Crystal	System	Functional	Remark	¹¹⁵In NMR quadrupolar coupling parameter C_Q [MHz]
low-density a-InGaZnO₄ (ρ = 5.53 g/cm³)	In atom (bonded to 5 O; 2.84 Å from the defect) at interstitial H (charge -1; as a hydroxyl; nearest metals Ga at 2.4 Å, In at 2.6 Å, In at 2.8 Å, Ga at 2.8 Å and In at 2.8 Å)	LAK on r2SCAN geometries	such values missed their lab check, which had only other elements; a learned potential made the glass; the structure isn't a minimum in HSE06; metals trap two of the electrons, and in HSE06 such forms are almost never as stable as charge +1; includes a lasting rearrangement of the glass	259